Simulation summary

| formula | functional | result |
|---|---|---|
| Σ3(111) grain boundary in Mo with O in hole 1 and S in hole 3 and its roomy atom taken out | r²SCAN (on a learned potential's structure, coarse mesh) | ΔE$_{seg}$ per defect -2.44 eV; grain boundary formation energy -1.65 J m-2 |
| Ga hopping along Ge(for Si³⁺)-O-Si⁴⁺ at a Si(111)/SiO2 interface, model A (across 25: Si-O-Si 142°) | PET-MAD (a learned potential) | E$_{final}$ − E$_{initial}$ for the jump 1.54 eV; activation barrier E$_a$ for the diffusion jump 1.77 eV |